Task: estimate the revPBE result for Nb2WVO8 (Cmm2, no. 35) (remark: not the ground state; doubtful: it includes the strain energy of another functional's geometry).
Answer: E_form -2.26 eV/atom

Q: What does PET-OMat-S (machine-learned potential) give for RuIrCo3 (Cm)?
A: The bulk modulus K is 152 GPa.

Q: What does GGA-PBE give for the (100) surface of rutile VO2 (P42/mnm) (6.9 Å film)?
A: The surface energy is 0.55 J m⁻².

Q: What does GGA-PBEsol give for Hf3TiC2N2 (P4mm, no. 99)?
A: The electronic DOS in a window of about ±0.2 eV centered on the Fermi energy is 0.247 states/eV per atom.